First-principles data

RuNiAl2 intermetallic in #123 / GGA-PBE / DOS near EF (about ±0.2 eV) 0.345 states/eV per atom / mean magnitude of the group velocity on the Fermi surface 5.336 10⁵ m/s
Al3As2Sb in #156 / GGA-PBE / incompressibility 59 GPa
KAu4Sn2 in I4/mcm, Rb substituting for K, 1 in 4 / r²SCAN (remark: doubtful) / substitution energy E_sub 0.08 eV
(11-20)-oriented Zn2SSe surface in #160, film thickness 3.9 Å / GGA-PBEsol / ionization potential (IP) 5.93 eV
C54 TiSi2, Ti-site Hf (HfTi), 1 of 12 replaced / GGA-PBE / DOS near EF (about ±0.4 eV) 0.366 states/eV per atom
hafnium titanium oxide (HfTiO4) in #13 / BLYP / V/N 13.3 Å3/atom
(001)-oriented GeSiO4 surface in #14, film thickness 7.0 Å / MACE-MPA-0+D3(BJ) (machine-learned potential) / γ_surf 2.03 J/m²
tantalum niobium nitride (Ta2NbN3) in #143, Nb-site Bi (BiNb) (3-fold site), 1 of 6 replaced / PET-OMat-S (machine-learned potential) / substitution energy E_sub 5.09 eV
vanadium gallium sulfide (V4GaS8) in #216, (001) slab, film thickness 9.6 Å / r²SCAN (remark: doubtful) / E_vac − EF 5.26 eV
In in Fm-3m, (001) surface, 21.1 Å film / DFT-LDA (remark: doubtful: it includes the strain energy of another functional's geometry) / γ_surf 0.53 J/m² [observed: In (I4/mmm): mean surface energy = 0.63 J/m² (generally measured just below the melting point)]
indium gallium oxide (InGaO3) in #148, (0001) slab, film thickness 4.7 Å / PBE+D3 / ionization potential (IP) 5.33 eV
In4Ga2Al2Sb5As3 in Pm / PET-OMAD-S (machine-learned potential) / formation energy per atom -0.13 eV atom⁻¹